DFT results

Compound & Space group & Functional & Remark & Average electron effective mass [mₑ] \\
\hline
rhombohedral InGaAl₂P₄ & R3m & PBEsol & - & 0.34 \\
YHgNS & R-3m & r²SCAN & - & 0.18 \\
monoclinic Ca₂Ti₂SnO₈ & C2/m & PBEsol & doubtful & 2.08 \\
SrPbSO6 & P312 & PBEsol & - & 0.42 \\